| crystal | space group | system | functional | result |
|---|---|---|---|---|
| Hf3Sc2N4 | P-3m1 | Y at infinite dilution | DFT (r2SCAN) | heat of solution of Y 0.20 eV; heat of solution of Y at saturation 0.32 eV; change of volume by one atom of Y 6.0 Å³ |
| W3Mo | Fm-3m | dilute Y solute | DFT (r2SCAN) | heat of solution of Y 2.00 eV; heat of solution of Y at saturation 2.00 eV; change of volume by one atom of Y 6.7 Å³; binding energy of Y with a vacancy 0.60 eV |
| Ti6CN2 | P42/mnm | dilute Y solute | DFT (r2SCAN) | heat of solution of Y 2.03 eV; heat of solution of Y at saturation 2.03 eV; change of volume by one atom of Y 10.9 Å³ |
| α-AlTi3C2 | - | Y at infinite dilution | DFT (r2SCAN) | heat of solution of Y 0.71 eV; heat of solution of Y at saturation 1.21 eV; change of volume by one atom of Y 11.0 Å³ |